| crystal | case | functional | remark | pre-reactive complex energy relative to the separated reactants (free molecule and empty glass) [eV] |
|---|---|---|---|---|
| amorphous SiCN:H dielectric whose H atomic fraction is 39% (represented by Si36N22C28H54) | reaction Si-H + H2S → Si-SH + H2 of one molecule with one Si-H bond, at a representative 1.5 Å Si–H bond, with the attacked Si coordinated by 1 H, 1 N and 2 C, and the leaving H by 1 Si | rev-vdW-DF2 on r²SCAN+rVV10 geometries | not checked against measurements; the glass is a bond-switching model | -0.46 |